Relaxed structures from a DFT study of In on Ga's site at the perfect basal screw dislocation in GaN (P63mc)

They can include metastable forms and reference structures, such as a clean host or a free molecule. Learned potentials proposed many of the starting structures, and made any amorphous part.

The defect in the dipole's cell (Ga287InN288, charge -2), relaxed in r2SCAN:
576
Lattice="16.6421 -15.5336 1.5917 16.5744 15.5336 -1.592 0 0 12.7345" pbc="T T T"
N 23.267 7.444 -0.683
Ga 10.364 8.082 -0.628
N 12.207 7.449 -0.476
Ga 21.431 8.092 -0.515
N 21.435 10.044 -0.494
Ga 12.215 10.657 -0.488
N 21.427 4.875 -0.408
Ga 12.219 5.498 -0.418
N 17.738 7.457 -0.407
Ga 15.898 8.09 -0.399
N 15.901 10.039 -0.401
Ga 17.74 10.68 -0.396
Ga 21.4 2.923 -0.252
N 15.905 4.864 -0.315
Ga 17.74 5.507 -0.325
N 17.737 12.63 -0.32
Ga 15.898 13.265 -0.296
N 12.205 2.262 -0.184
N 17.723 2.274 -0.14
Ga 15.891 2.914 -0.148
N 15.922 -0.319 0.131
Ga 17.75 0.327 0.102
N 21.414 -0.329 0.173
Ga 12.239 0.317 0.179
Ga 23.224 0.333 0.238
N 3.86 2.275 0.21
Ga 29.742 2.909 0.209
N 17.765 -2.905 0.315
Ga 15.927 -2.268 0.295
N 12.245 -2.918 0.389
Ga 21.451 -2.278 0.399
N 10.43 -0.325 0.376
N 25.999 2.234 0.393
Ga 10.412 -2.268 0.533
Ga 23.301 -4.867 0.638
N 23.281 -2.922 0.593
Ga 7.611 2.901 0.561
N 7.613 4.852 0.611
Ga 26.046 5.499 0.635
N 10.405 -5.498 0.655
N 27.011 -5.498 0.937
Ga 6.7 -4.847 0.94
N 9.43 7.442 0.949
Ga 24.2 8.089 0.887
N 6.69 -2.894 0.965
Ga 27.028 -2.303 1.03
Ga 24.212 2.9 1.032
N 24.218 4.854 0.985
Ga 9.443 5.488 0.964
N 27.082 -0.384 1.095
N 20.5 7.461 1.092
Ga 13.136 8.081 1.124
N 13.142 10.027 1.11
Ga 20.505 10.68 1.114
N 28.865 -2.936 1.203
Ga 4.855 -2.27 1.176
N 9.394 2.247 1.244
N 13.148 4.859 1.198
Ga 20.5 5.512 1.186
N 14.977 7.45 1.193
Ga 18.661 8.095 1.177
N 18.664 10.045 1.187
Ga 14.977 10.674 1.192
Ga 6.646 0.351 1.315
N 18.663 4.871 1.272
Ga 14.982 5.501 1.264
N 14.978 12.623 1.28
Ga 18.66 13.268 1.28
N 4.839 -0.32 1.393
Ga 28.855 0.309 1.398
N 20.468 2.272 1.383
Ga 13.134 2.912 1.397
Ga 18.645 2.92 1.43
N 32.541 -0.32 1.461
Ga 1.151 0.328 1.485
N 14.968 2.27 1.459
N 15.003 -13.264 1.733
N 18.671 -0.318 1.72
Ga 14.997 0.322 1.707
Ga 20.494 0.334 1.725
Ga 18.681 -12.613 1.756
N 13.174 -0.323 1.786
N 28.804 2.258 1.793
Ga 4.796 2.925 1.841
N 18.697 -10.662 1.915
Ga 15.015 -10.032 1.926
N 15.007 -2.909 1.903
Ga 18.687 -2.268 1.899
N 24.143 -0.359 1.928
N 13.181 -10.675 1.996
Ga 20.534 -10.024 1.999
N 15.008 -8.081 1.995
Ga 18.693 -7.44 2.007
N 18.694 -5.49 1.995
Ga 15.008 -4.858 1.992
N 20.524 -2.907 1.997
Ga 13.168 -2.271 1.954
Ga 9.444 0.319 1.959
N 6.59 2.242 2.025
Ga 26.989 2.95 1.97
N 20.531 -8.076 2.093
Ga 13.168 -7.444 2.064
N 13.171 -5.497 2.076
Ga 20.535 -4.859 2.063
N 9.462 -8.084 2.239
N 9.463 -2.907 2.166
Ga 24.212 -2.283 2.196
N 27.001 4.883 2.186
Ga 6.664 5.487 2.192
Ga 24.236 -7.45 2.297
N 24.241 -5.493 2.26
Ga 9.472 -4.856 2.261
N 7.633 -5.49 2.51
Ga 26.077 -4.847 2.515
Ga 7.64 -2.256 2.546
N 23.267 7.45 2.499
N 26.065 -2.885 2.606
N 10.389 4.85 2.596
Ga 23.27 5.496 2.587
Ga 10.365 8.083 2.553
N 12.206 7.449 2.709
Ga 21.431 8.094 2.669
N 21.435 10.046 2.69
Ga 12.214 10.661 2.696
N 3.922 -2.902 2.768
Ga 29.779 -2.275 2.823
N 7.687 -0.313 2.755
In 26.014 0.33 2.827
N 23.207 2.248 2.763
Ga 10.376 2.906 2.833
N 21.427 4.877 2.776
Ga 12.219 5.498 2.766
N 17.738 7.458 2.776
Ga 15.899 8.09 2.784
N 15.902 10.04 2.782
Ga 17.74 10.68 2.788
Ga 21.402 2.927 2.934
N 15.905 4.864 2.869
Ga 17.74 5.508 2.858
N 17.737 12.63 2.863
Ga 15.898 13.266 2.888
N 29.781 -0.324 2.992
Ga 3.904 0.339 3.033
N 12.205 2.262 2.999
N 17.723 2.274 3.045
Ga 15.892 2.914 3.036
N 2.079 -0.316 3.05
Ga 31.609 0.321 3.069
N 17.758 -13.259 3.326
Ga 15.926 -12.619 3.338
N 15.923 -0.318 3.317
Ga 17.751 0.328 3.29
N 21.405 -0.325 3.376
Ga 12.238 0.317 3.362
Ga 23.196 0.353 3.417
N 3.86 2.275 3.393
Ga 29.742 2.913 3.393
N 15.938 -10.669 3.505
Ga 17.773 -10.026 3.512
N 17.765 -2.904 3.501
Ga 15.927 -2.267 3.479
N 21.462 -10.658 3.592
Ga 12.259 -10.022 3.61
N 17.77 -8.076 3.593
Ga 15.93 -7.442 3.586
N 15.932 -5.492 3.586
Ga 17.77 -4.854 3.578
N 12.245 -2.918 3.572
Ga 21.451 -2.275 3.591
N 10.43 -0.325 3.56
N 26.007 2.385 3.604
N 12.243 -8.075 3.665
Ga 21.464 -7.445 3.698
N 21.464 -5.493 3.673
Ga 12.243 -4.864 3.673
Ga 10.412 -2.268 3.717
Ga 7.61 2.901 3.744
Ga 10.398 -7.449 3.818
N 10.404 -5.497 3.839
Ga 23.304 -4.854 3.831
N 23.288 -2.9 3.799
N 7.613 4.853 3.794
Ga 26.049 5.492 3.829
N 23.301 -8.091 3.867
N 27.013 -5.497 4.118
Ga 6.7 -4.847 4.124
N 6.69 -2.893 4.148
Ga 9.443 5.488 4.147
N 9.431 7.442 4.131
Ga 24.201 8.087 4.072
Ga 24.208 2.931 4.237
N 24.209 4.879 4.174
Ga 27.038 -2.278 4.268
N 20.5 7.462 4.276
Ga 13.135 8.083 4.308
N 13.141 10.031 4.294
Ga 20.505 10.681 4.298
N 28.867 -2.929 4.391
Ga 4.855 -2.27 4.36
N 9.393 2.247 4.427
N 13.148 4.859 4.381
Ga 14.982 5.501 4.447
Ga 20.501 5.513 4.37
N 14.977 7.452 4.376
Ga 18.662 8.095 4.361
N 18.664 10.045 4.37
Ga 14.978 10.673 4.376
N 27.116 -0.354 4.532
Ga 6.646 0.351 4.498
N 18.663 4.873 4.456
N 14.982 12.621 4.466
Ga 18.661 13.268 4.463
N 4.838 -0.32 4.576
N 32.54 -0.318 4.644
Ga 28.889 0.322 4.633
N 14.968 2.271 4.643
N 20.468 2.277 4.568
Ga 13.134 2.911 4.581
Ga 18.645 2.922 4.614
Ga 1.151 0.328 4.667
N 15.002 -13.264 4.915
Ga 18.68 -12.612 4.939
N 18.674 -0.316 4.909
Ga 14.997 0.322 4.891
Ga 20.495 0.342 4.925
N 13.174 -0.323 4.969
N 28.825 2.27 4.984
Ga 4.795 2.924 5.024
N 18.697 -10.662 5.097
Ga 15.015 -10.03 5.11
N 15.007 -2.908 5.087
Ga 13.168 -2.271 5.137
Ga 18.687 -2.266 5.085
Ga 9.444 0.319 5.143
N 13.18 -10.671 5.179
Ga 20.535 -10.023 5.182
N 15.009 -8.079 5.179
Ga 13.169 -7.442 5.249
Ga 18.694 -7.44 5.191
N 18.695 -5.49 5.179
Ga 15.008 -4.857 5.176
Ga 20.536 -4.856 5.249
N 20.523 -2.904 5.185
N 24.314 -0.309 5.161
N 6.59 2.242 5.208
Ga 27 2.937 5.179
N 20.532 -8.074 5.276
N 13.172 -5.495 5.26
N 9.465 -8.086 5.425
N 24.24 -5.499 5.444
Ga 9.471 -4.856 5.444
N 9.463 -2.907 5.35
Ga 24.25 -2.255 5.394
N 27.001 4.877 5.389
Ga 6.663 5.486 5.375
Ga 24.234 -7.453 5.481
N 7.633 -5.491 5.694
Ga 26.078 -4.864 5.7
Ga 7.64 -2.255 5.729
N 23.266 7.454 5.688
Ga 10.366 8.078 5.738
N 26.067 -2.919 5.798
N 10.389 4.85 5.779
Ga 23.269 5.501 5.777
N 7.687 -0.313 5.939
N 23.203 2.251 5.939
Ga 12.219 5.497 5.949
N 12.208 7.447 5.892
Ga 21.43 8.095 5.853
N 21.434 10.047 5.874
Ga 12.211 10.665 5.879
N 3.923 -2.901 5.951
Ga 29.787 -2.273 6.012
Ga 26.075 0.325 6.049
Ga 10.376 2.905 6.016
N 21.428 4.88 5.962
Ga 17.74 5.508 6.042
N 17.738 7.458 5.96
Ga 15.899 8.09 5.968
N 15.902 10.039 5.966
Ga 17.741 10.68 5.971
N 17.739 12.629 6.048
Ga 21.405 2.928 6.12
N 15.905 4.865 6.052
Ga 15.901 13.265 6.074
N 2.079 -0.316 6.234
N 29.816 -0.326 6.202
Ga 3.904 0.339 6.216
N 12.205 2.262 6.182
N 17.722 2.275 6.228
Ga 15.891 2.915 6.219
Ga 31.628 0.324 6.264
N 17.758 -13.259 6.509
Ga 15.927 -12.618 6.521
N 15.923 -0.318 6.501
Ga 12.238 0.317 6.546
Ga 17.75 0.329 6.475
N 21.449 -0.319 6.552
Ga 23.261 0.353 6.606
N 3.86 2.274 6.576
Ga 29.754 2.915 6.581
N 15.938 -10.668 6.688
Ga 17.774 -10.026 6.695
N 17.764 -2.904 6.685
Ga 15.926 -2.267 6.663
N 10.429 -0.325 6.743
N 21.462 -10.658 6.775
Ga 12.258 -10.025 6.798
N 12.243 -8.076 6.849
N 17.771 -8.076 6.776
Ga 15.931 -7.442 6.77
N 15.932 -5.492 6.77
Ga 17.77 -4.854 6.762
N 12.245 -2.918 6.756
Ga 21.462 -2.27 6.772
N 26.008 2.25 6.754
Ga 21.465 -7.444 6.881
N 21.468 -5.491 6.856
Ga 12.243 -4.864 6.858
Ga 10.411 -2.268 6.9
Ga 7.61 2.9 6.927
Ga 10.399 -7.449 7.002
N 10.404 -5.497 7.024
Ga 23.308 -4.849 7.012
N 23.297 -2.894 6.977
N 7.613 4.851 6.977
Ga 26.051 5.499 7.014
N 23.3 -8.093 7.051
N 27.015 -5.505 7.303
Ga 6.701 -4.847 7.307
N 6.69 -2.893 7.332
Ga 9.443 5.486 7.33
N 9.43 7.439 7.315
Ga 24.201 8.091 7.258
Ga 27.024 -2.271 7.428
Ga 24.219 2.905 7.41
N 24.22 4.858 7.354
Ga 4.856 -2.27 7.543
N 20.5 7.462 7.46
Ga 13.135 8.084 7.49
Ga 18.661 8.095 7.545
N 13.14 10.032 7.476
Ga 20.506 10.68 7.482
N 28.857 -2.922 7.572
N 27.053 -0.331 7.614
N 9.393 2.247 7.611
N 13.148 4.858 7.564
N 18.663 4.872 7.639
Ga 14.981 5.502 7.631
Ga 20.5 5.513 7.554
N 14.976 7.452 7.56
N 18.665 10.045 7.554
Ga 14.977 10.673 7.559
N 14.979 12.622 7.648
Ga 18.662 13.267 7.647
Ga 6.647 0.351 7.682
N 20.468 2.274 7.748
N 4.839 -0.32 7.759
N 32.551 -0.32 7.836
Ga 28.861 0.316 7.797
N 14.968 2.27 7.826
Ga 13.134 2.911 7.764
Ga 18.646 2.921 7.797
Ga 1.158 0.328 7.855
N 15.012 -13.262 8.103
Ga 18.681 -12.613 8.122
N 18.685 -0.316 8.088
Ga 14.995 0.322 8.075
Ga 20.512 0.338 8.098
N 13.173 -0.323 8.153
N 28.818 2.263 8.161
Ga 4.796 2.924 8.207
N 18.697 -10.662 8.281
Ga 15.018 -10.03 8.295
N 15.006 -2.909 8.27
Ga 13.168 -2.271 8.321
Ga 18.69 -2.266 8.266
Ga 9.444 0.319 8.326
Ga 26.989 2.907 8.343
N 13.185 -10.671 8.365
Ga 20.535 -10.023 8.365
N 15.01 -8.079 8.363
Ga 13.169 -7.445 8.434
Ga 18.694 -7.44 8.374
N 13.171 -5.497 8.445
N 18.696 -5.49 8.362
Ga 15.007 -4.858 8.36
Ga 20.537 -4.856 8.431
N 20.527 -2.904 8.364
N 24.298 -0.314 8.36
N 6.59 2.242 8.392
N 20.532 -8.074 8.458
N 9.463 -2.907 8.534
N 9.463 -8.083 8.611
N 24.241 -5.499 8.625
Ga 9.472 -4.856 8.628
Ga 24.248 -2.258 8.581
N 26.997 4.852 8.563
Ga 6.663 5.484 8.558
Ga 24.235 -7.453 8.663
N 7.634 -5.489 8.878
Ga 26.079 -4.863 8.879
Ga 7.64 -2.256 8.913
N 23.267 7.446 8.869
Ga 10.366 8.076 8.92
N 26.068 -2.916 8.97
N 10.389 4.85 8.963
Ga 23.271 5.49 8.956
Ga 21.432 8.092 9.037
N 3.924 -2.902 9.136
N 7.687 -0.313 9.123
N 23.198 2.243 9.119
N 21.428 4.877 9.144
Ga 12.219 5.497 9.133
N 12.208 7.446 9.074
N 17.738 7.458 9.144
N 15.902 10.039 9.149
N 21.435 10.045 9.058
Ga 12.211 10.663 9.062
Ga 29.782 -2.274 9.193
Ga 26.053 0.317 9.186
Ga 10.376 2.905 9.2
N 15.904 4.864 9.236
Ga 17.74 5.508 9.225
Ga 15.898 8.09 9.152
Ga 17.74 10.679 9.155
N 17.738 12.629 9.23
Ga 21.402 2.925 9.301
Ga 15.9 13.265 9.255
N 2.084 -0.317 9.419
N 29.796 -0.327 9.368
Ga 3.907 0.339 9.401
Ga 31.617 0.321 9.442
N 12.205 2.262 9.366
N 17.722 2.274 9.41
Ga 15.891 2.915 9.402
N 17.762 -13.259 9.695
Ga 15.931 -12.618 9.709
N 15.924 -0.318 9.682
N 21.442 -0.323 9.736
Ga 12.238 0.317 9.73
Ga 17.752 0.327 9.653
Ga 15.927 -2.268 9.845
Ga 23.252 0.347 9.801
N 3.862 2.275 9.761
Ga 29.745 2.909 9.763
N 15.94 -10.668 9.873
Ga 17.775 -10.026 9.879
Ga 17.77 -4.855 9.944
N 12.245 -2.918 9.94
N 17.764 -2.905 9.865
N 10.429 -0.325 9.927
N 25.999 2.243 9.929
N 21.462 -10.659 9.958
Ga 12.254 -10.034 9.981
N 12.241 -8.083 10.033
N 17.771 -8.076 9.959
Ga 15.931 -7.443 9.954
N 15.932 -5.493 9.953
N 21.466 -5.495 10.038
Ga 12.243 -4.864 10.042
Ga 21.459 -2.274 9.955
Ga 21.464 -7.447 10.064
Ga 10.411 -2.268 10.084
Ga 7.61 2.9 10.111
N 23.3 -8.096 10.233
Ga 10.399 -7.449 10.187
N 10.404 -5.498 10.208
Ga 23.306 -4.855 10.193
N 23.293 -2.901 10.158
N 7.613 4.852 10.161
Ga 26.05 5.487 10.192
Ga 24.202 8.085 10.439
N 27.015 -5.507 10.483
Ga 6.701 -4.847 10.492
N 6.691 -2.894 10.516
N 24.218 4.852 10.537
Ga 9.444 5.487 10.515
N 9.432 7.44 10.5
Ga 27.02 -2.278 10.601
Ga 24.213 2.899 10.588
N 20.5 7.461 10.643
Ga 4.856 -2.27 10.728
N 27.044 -0.336 10.745
N 13.148 4.859 10.749
Ga 20.5 5.511 10.737
N 14.977 7.451 10.743
Ga 13.135 8.081 10.673
Ga 18.661 8.094 10.728
N 13.141 10.028 10.658
N 18.664 10.044 10.738
Ga 14.977 10.672 10.742
Ga 20.505 10.68 10.666
N 28.856 -2.924 10.755
N 9.394 2.247 10.795
N 18.662 4.872 10.823
Ga 14.982 5.501 10.814
N 14.98 12.62 10.83
Ga 18.661 13.267 10.831
N 4.84 -0.32 10.945
Ga 6.647 0.351 10.866
N 20.465 2.273 10.93
Ga 13.134 2.911 10.948
N 32.548 -0.32 11.012
Ga 1.156 0.328 11.035
Ga 28.851 0.31 10.97
N 14.968 2.27 11.009
Ga 18.644 2.921 10.98
N 15.006 -13.264 11.285
Ga 18.682 -12.613 11.308
N 13.174 -0.323 11.336
N 18.673 -0.319 11.268
Ga 14.997 0.322 11.257
Ga 20.497 0.335 11.276
N 28.811 2.257 11.344
Ga 18.687 -2.268 11.448
Ga 4.796 2.925 11.392
N 13.181 -10.676 11.549
N 18.697 -10.662 11.465
Ga 15.015 -10.032 11.478
Ga 20.535 -10.024 11.549
N 15.008 -8.081 11.546
N 18.693 -5.492 11.545
Ga 15.008 -4.859 11.543
N 15.007 -2.91 11.454
N 20.521 -2.91 11.544
Ga 13.168 -2.271 11.504
N 24.286 -0.321 11.537
Ga 9.444 0.319 11.51
Ga 26.981 2.899 11.525
N 20.532 -8.076 11.641
Ga 13.167 -7.448 11.617
Ga 18.694 -7.441 11.558
N 13.171 -5.499 11.628
Ga 20.535 -4.86 11.613
N 6.59 2.242 11.576
N 9.463 -2.907 11.718
N 26.994 4.847 11.745
Ga 6.664 5.486 11.744
N 9.464 -8.092 11.793
Ga 24.234 -7.459 11.845
N 24.239 -5.508 11.805
Ga 9.471 -4.855 11.812
Ga 24.242 -2.268 11.76
N 7.634 -5.493 12.061
Ga 26.075 -4.871 12.058
N 26.062 -2.927 12.142
Ga 7.64 -2.255 12.097
N 10.389 4.85 12.147
Ga 23.27 5.489 12.138
N 3.923 -2.902 12.319
N 7.688 -0.313 12.307
Ga 26.048 0.3 12.326
N 23.194 2.237 12.302
Ga 29.783 -2.277 12.374
Ga 10.377 2.905 12.384
N 29.805 -0.329 12.536
N 2.08 -0.317 12.603
Ga 3.905 0.339 12.585
Ga 31.62 0.321 12.619
N 17.759 -13.259 12.877
Ga 15.928 -12.619 12.89
N 15.939 -10.669 13.056
N 21.462 -10.658 13.143
Ga 17.774 -10.026 13.063
N 17.77 -8.077 13.143
Ga 15.931 -7.443 13.137
N 15.932 -5.493 13.137
Ga 17.77 -4.855 13.128
Ga 12.251 -10.036 13.163
N 12.24 -8.085 13.216
Ga 21.462 -7.45 13.248
N 21.461 -5.5 13.222
Ga 12.243 -4.864 13.224
N 23.301 -8.093 13.419
Ga 10.399 -7.448 13.368
